Computed values

According to r2SCAN meta-GGA, Nb18SeS17 [R3m] has a density of states within about 0.4 eV of the Fermi level of 0.581 states/eV per atom.